crystal & symmetry & theory & calculated electronic band gap [eV] \\
\hline
KCuTe₂ & No. 129 & HSE06 hybrid DFT & 0.00 \\
Cu₂CdGeSeS₃ & No. 8 & an optimally tuned hybrid with spin-orbit coupling & 1.55 \\
La5Ge3N & Pnma & TASK & 0.00 \\
CaMg3O4 & Cmmm & r2SCAN0 & 7.27 \\